- ReW3C4 (space group P-6m2, No. 187): r²SCAN shear modulus of elasticity 305 GPa, modulus of elasticity 735 GPa
- CaHfO3 (space group R3c): r²SCAN shear modulus of elasticity 86 GPa, modulus of elasticity 221 GPa